{"formula": "NaSr2AsCl2", "sg": "P-6m2", "xc": "GGA-PBE", "calculated direct gap E_g,dir [eV]": 0.202}
{"formula": "monoclinic ordered Sn0.5Si0.5O2", "sg": "Pc", "case": "under biaxial strain of -1% in the (001) plane", "xc": "TPSS", "energy difference ΔE with respect to the unstrained lattice [meV/atom]": 0.994, "average in-plane stress (σ_xx + σ_yy)/2 (tensile > 0) [GPa]": -0.751}
{"formula": "monoclinic InCu7O4", "sg": "C2/m", "xc": "GGA-PBEsol", "a-axis lattice constant [Å]": 6.309, "unit-cell edge length b [Å]": 5.919, "unit-cell edge length c [Å]": 9.128, "ρ [g/cm^3]": 6.189, "average nearest-neighbour interatomic distance [Å]": 1.881, "angle between the a and c axes of the conventional cell [degrees]": 101.0}
{"formula": "monoclinic MnZnSb2O7", "sg": "C2", "case": "ε_[010] = +0.8%, uniaxial", "xc": "r2SCAN meta-GGA", "total magnetic moment per atom [μB per atom]": 0.5}
{"formula": "CoNi2WO6", "sg": "R3", "case": "at 8 GPa", "xc": "LAK", "maximum local spin moment [μ_B]": 2.623}
{"formula": "orthorhombic Ba2CaNb3O9", "sg": "Cmmm", "xc": "DFT-LDA", "N(E) within ~0.4 eV of E_F [states/eV per atom]": 0.235}
{"formula": "monoclinic ZrMnAu", "sg": "C2/m", "case": "(010) biaxial strain, ε_∥ = -3%, ε_⊥ = 0", "xc": "GGA-PBEsol", "total magnetic moment per atom [μB per atom]": 0.9}
{"formula": "AlInN2", "sg": "P-4m2", "case": "on the lattice of AlGaN2", "xc": "GGA-PBE", "reciprocal of the direction-averaged inverse hole effective mass [m_e]": 0.461}